[DFT-PBEsol] Al6As5P (space group Cm): average ε∞ = 9.329, zero-frequency electronic refractive index (directional average) = 3.054
[DFT-PBEsol] Mg5InY8Ga2 (space group Cmmm), near pair: density of states N(E) averaged over approximately EF ± 0.4 eV = 0.840 states/eV per atom, energy change ΔE on forming the pair from isolated defects = 0.121 eV
[DFT (r2SCAN)] TiCo (space group Pnma), (100)-oriented surface, 5.2 Å slab: mean nearest-neighbour distance = 2.388 Å, slab thickness between the outermost nuclei = 4.199 Å, minimum interatomic distance = 2.374 Å
[hybrid DFT (HSE06)] Ta2NbO6 (space group P4_2/mnm), neutral point defect V_Ta, 36-site supercell, all Δμ = 0 relative to the elemental phases (remark: doubtful: it includes the strain energy of another functional's geometry): formation energy = 1.23 eV
[r2SCAN+rVV10+SOC] LuHCl (space group R-3m), atomically thin sheet, 3 monolayers (remark: doubtful): work function = 3.08 eV
[DFT (LDA)] MoP (space group P3m1), Pt substituting for Mo, 1 in 18: density of states N(E) averaged over approximately EF ± 0.4 eV = 0.405 states/eV per atom
[SCAN] AlInGaTe3 (space group C2/m) (remark: doubtful: it includes the strain energy of another functional's geometry): ΔHf = -0.24 eV/atom
[HLE17] VPd2 (space group Immm), (100) surface, 6.7 Å film: density of states N(E) averaged over approximately EF ± 0.2 eV = 0.814 states/eV per atom, spin polarisation of the electronic states near the Fermi level = 51.39 %, largest local spin magnetic moment μ_spin = 2.717 Bohr magnetons